First-principles data

formula & symmetry & case & functional & remark & result \\
\hline
SnPtS$_4$ & Imma & - & SCAN & - & computed smallest direct gap 1.292 eV \\
Pb$_3$CdTe$_4$ & R$\bar{3}$m & In$_{Cd}$ center, substitution level 1/4 & RPBE & doubtful: it includes the strain energy of another functional's geometry & substitution energy 0.22 eV \\
LaNi2P2 & I4/mmm & (100) surface, 8.0 Å film & DFT-LDA & doubtful: it includes the strain energy of another functional's geometry & surface energy 1.51 J/m2 \\
Al$_6$P$_5$As & Pmm2 & V$_{P}$[0] center (site 2 of 3), 24 atoms/cell & HSE06 hybrid DFT & doubtful & net spin moment of the cell 0.500 μB; largest spin moment on one atom 0.039 μB \\